First-principles data

Within LDA, Ga4B4P5TeSb2 in P1 (close dopant pair) (remark: doubtful: it includes the strain energy of another functional's geometry) is found to have a pair interaction energy E_int (negative values indicate attraction) of 0.232 eV. Al2In13Ga9Se24 in P31m (close dopant pair) was studied in r2SCAN+D3(BJ), where its pair interaction energy E_int (negative values indicate attraction) equals 0.224 eV. Within mBEEF, In7GaGeP7 in P1 (close dopant pair) (remark: doubtful: it includes the strain energy of another functional's geometry) is found to have a pair interaction energy E_int (negative values indicate attraction) of -0.503 eV. Sc2PdPt8Bi in I4/mmm (far pair) was studied in r2SCAN+SOC (remark: doubtful: it includes the strain energy of another functional's geometry), where its pair interaction energy E_int (negative values indicate attraction) equals -0.025 eV. Within rVV10, Pd3Nb6S16Br2 in Cm (close dopant pair) (remark: doubtful: the reference from which the result counts may be unsound) is found to have a pair interaction energy E_int (negative values indicate attraction) of -0.242 eV. Within r2SCAN+D3(BJ)-ATM, Sr3V2AsO7 in Cm (well-separated dopants) (remark: doubtful: the reference from which the result counts may be unsound) is found to have a pair interaction energy E_int (negative values indicate attraction) of -0.240 eV. Ti6RuSi11 in P1 (close dopant pair) was studied in HSE06 (remark: doubtful: it includes the strain energy of another functional's geometry), where its pair interaction energy E_int (negative values indicate attraction) equals -0.337 eV. Ta5MoIr6 in Cm (close dopant pair) was studied in HSE12+SOC (remark: doubtful: it includes the strain energy of another functional's geometry), where its pair interaction energy E_int (negative values indicate attraction) equals 0.217 eV. Na4Ca2Ge2ICl11 in P1 (well-separated dopants) was studied in r2SCANh (remark: doubtful: it includes the strain energy of another functional's geometry), where its pair interaction energy E_int (negative values indicate attraction) equals 0.138 eV. Ca2Sc2AlZn7 in P21 (middle impurity pair) was studied in HISS (remark: doubtful: it includes the strain energy of another functional's geometry), where its pair interaction energy E_int (negative values indicate attraction) equals -0.026 eV. Within optB88-vdW, Sc9Ni3PtAu5 in Cm (well-separated dopants) (remark: doubtful: it includes the strain energy of another functional's geometry) is found to have a pair interaction energy E_int (negative values indicate attraction) of -0.123 eV. Within HSE06, HfSc8Ge3N3 in P1 (close dopant pair) (remark: doubtful: it includes the strain energy of another functional's geometry) is found to have a pair interaction energy E_int (negative values indicate attraction) of 0.291 eV. Mg5CrSi6O18 in P-1 (middle impurity pair) was studied in SevenNet-0 (machine-learned potential) (remark: doubtful: the cells may differ in a second way, such as a distortion that only some of them made, so their differences needn't come from the stated change), where its pair interaction energy E_int (negative values indicate attraction) equals 0.310 eV. Ga7CoN8 in Fmmm (close dopant pair) was studied in MACE-MPA-0 (machine-learned potential), where its pair interaction energy E_int (negative values indicate attraction) equals -0.060 eV. Al2Fe25 in R-3m (well-separated dopants) was studied in CHGNet 0.3.0 (machine-learned potential) (remark: doubtful: the cells may differ in a second way, such as a distortion that only some of them made, so their differences needn't come from the stated change), where its pair interaction energy E_int (negative values indicate attraction) equals -0.101 eV. Within CHGNet 0.3.0 (machine-learned potential), Pt12HfIn7 in P3m1 (well-separated dopants) is found to have a pair interaction energy E_int (negative values indicate attraction) of -0.532 eV. Within LDA, YTa7Se4 in Imm2 (well-separated dopants) (remark: doubtful: it includes the strain energy of another functional's geometry) is found to have a pair interaction energy E_int (negative values indicate attraction) of -2.537 eV. Within r2SCAN, Pd8Te7Cl in Cm (close dopant pair) (remark: doubtful) is found to have a pair interaction energy E_int (negative values indicate attraction) of -0.115 eV. Within SevenNet-l3i5 (machine-learned potential), Pt4LiCu11 in Pmmm (middle impurity pair) is found to have a pair interaction energy E_int (negative values indicate attraction) of 0.048 eV. Within PET-OMat-S (machine-learned potential), Mg2Ag2Ga2Se5I in P1 (close dopant pair) is found to have a pair interaction energy E_int (negative values indicate attraction) of -0.428 eV. Within vdW-DF-cx, Sn6Ge14As in Cm (close dopant pair) (remark: doubtful: it includes the strain energy of another functional's geometry) is found to have a pair interaction energy E_int (negative values indicate attraction) of 0.224 eV. Ga7Al7O12F2 in R-3 (well-separated dopants) was studied in PBEsol (remark: doubtful), where its pair interaction energy E_int (negative values indicate attraction) equals 0.317 eV. A two-dimensional structure of Zr6S3Se8Cl (close dopant pair) was studied in MACE-MPA-0 (machine-learned potential), where its pair interaction energy E_int (negative values indicate attraction) equals 0.189 eV. Mg3Nb2O7F in Cm (middle impurity pair) was studied in PET-OMat-S+D3(BJ) (machine-learned potential) (remark: doubtful: the cells may differ in a second way, such as a distortion that only some of them made, so their differences needn't come from the stated change), where its pair interaction energy E_int (negative values indicate attraction) equals -0.171 eV. Within HSE06, TlPb5Sn2S4Se4 in P-1 (well-separated dopants) (remark: doubtful: it includes the strain energy of another functional's geometry) is found to have a pair interaction energy E_int (negative values indicate attraction) of 0.104 eV. Au4MgIn7 in Amm2 (middle impurity pair) was studied in PET-MAD-S 1.6 (machine-learned potential), where its pair interaction energy E_int (negative values indicate attraction) equals 0.045 eV. Within vdW-DF3-opt2, Ir2W2PO9 in Cm (well-separated dopants) (remark: doubtful: it includes the strain energy of another functional's geometry) is found to have a pair interaction energy E_int (negative values indicate attraction) of 0.855 eV. YSc6Se7S in P1 (close dopant pair) was studied in HSE06 (remark: doubtful: it includes the strain energy of another functional's geometry), where its pair interaction energy E_int (negative values indicate attraction) equals 0.390 eV. In2Ga6AsSe7 in P1 (well-separated dopants) was studied in PBEsol+D3(BJ) (remark: doubtful: it includes the strain energy of another functional's geometry), where its pair interaction energy E_int (negative values indicate attraction) equals 0.018 eV. Ca3Zr3Te3S2O16 in P1 (middle impurity pair) was studied in PBEsol, where its pair interaction energy E_int (negative values indicate attraction) equals -0.166 eV. Within LDA, In6Ga12As3Bi2Sb13 in Cm (close pair) (remark: doubtful: it includes the strain energy of another functional's geometry) is found to have a pair interaction energy E_int (negative values indicate attraction) of -0.052 eV. Li2H2Zn2C2SeO7 in Cm (far pair) was studied in MACE-MPA-0 (machine-learned potential), where its pair interaction energy E_int (negative values indicate attraction) equals -0.378 eV.